First-principles data

Task: estimate the GGA-PBEsol result for MgO:Be (rock salt, 1 Be_Mg in 16 f.u.) (fully relaxed, space group R3m, pseudocubic a ≤ b ≤ c, single-domain response at constant strain, 0 K) (remark: the same calculation in r2SCAN+rVV10 missed its lab check; r2SCAN+rVV10 misses the rise in permittivity seen in real (Be,Mg)O films).
Answer: average static permittivity ⟨ε_s⟩ 10.5, static ε_r (E ∥ a) 10.5, static permittivity in the b direction 10.5 and zero-frequency relative permittivity for E ∥ c 10.5

Q: What does r²SCAN+rVV10 give for a pseudomorphic Nb film on Al(111) (remark: this method missed its lab check on wetting)?
A: The formation energy per atom of monolayer 1 relative to the unstrained bulk metal (negative = wetting) is 0.71 eV, the ΔE_f (ML 2) per atom vs. unstrained bulk metal is 0.13 eV, the ΔE_f (ML 3) per atom vs. unstrained bulk metal is 0.21 eV, the Δγ = (E_ML/sub − E_sub − N E_bulk)/A is 1.65 J m⁻², the first-layer binding energy per atom with respect to isolated gas-phase atoms (positive if bound) is 6.05 eV and the subsurface burial energy of the first monolayer, per atom (negative if burial is favored) is -0.93 eV.

Q: What does ωB97X-D3(BJ) give for the gas-phase protolysis WH2Cp2 + HCl → WH2CpCl + CpH?
A: The S(TS) − S(separated reactants) at 298 K and 1 bar on the singlet spin surface is -139.6 J/(mol K) and the vibrational zero-point component of Δ‡H on the singlet PES referenced to the separated reactants is 14.0 kJ/mol.

Task: estimate the RPBE//rev-vdW-DF2 result for C6H6 adlayer on Al-terminated Al3Ti(110) (in-plane cell area 1.4 nm²) (remark: not checked against measurements; the surface itself rearranges; at best metastable in rev-vdW-DF2; a forced packing, past saturation).
Answer: coverage-averaged adsorption energy at 4.3/nm², per adsorbate, negative when stable 2.42 eV